We ran PBEsol on InAlSb2 (space group Cm) (-2% uniaxial strain along [001]) and found that its largest Sb–ligand distance in the first coordination shell is 2.820 Å and its mean lateral strain ε$_{lat}$ is 0.636 %.
We ran PBE on In$_4$P$_2$AsSb (space group Pmm2, no. 25) and found that its largest Sb–ligand distance in the first coordination shell is 2.813 Å.
We ran PBE on CoNiSb6 (space group C2/m) (+2% biaxial strain in the (001) plane) and found that its largest Sb–ligand distance in the first coordination shell is 2.609 Å and its lattice strain perpendicular to the (001) planes is -1.452 %.
When GaAl4Sb5 (space group Cm) (+2.4% biaxial strain in the (100) plane) is calculated with PBE, the largest Sb–ligand distance in the first coordination shell is 2.746 Å and the lattice strain perpendicular to the (100) planes is -1.423 %.
We ran PBEsol on In4PSb3 (space group Pmm2) (+2.4% uniaxial strain along [001]) and found that its largest Sb–ligand distance in the first coordination shell is 2.849 Å and its mean lateral strain ε$_{lat}$ is -0.823 %.
We ran LDA on Ga5Al3As4Sb4 (space group Cm) (+2% uniaxial strain along [100]) and found that its largest Sb–ligand distance in the first coordination shell is 2.675 Å and its mean lateral strain ε$_{lat}$ is -0.436 %.